Calculated properties

Compound, Space group, System, Theory, Remark, Result
C₅H₃I₂N, Fmm2, uniaxial strain ∥ [100]: +1.5%, HSE06+D3, -, theoretical band gap 4.2 eV
TaNb₉, P4/mmm, -, GFN1-xTB (tight binding), without LO-TO splitting, maximum zone-center phonon frequency (no LO-TO splitting) 170 1/cm
NaGaAs, C2/m, -, revM11, -, theoretical band gap 4.2 eV
LiTaS₃, R3c, -, DFT (LDA), -, theoretical lowest direct bandgap 0.547 eV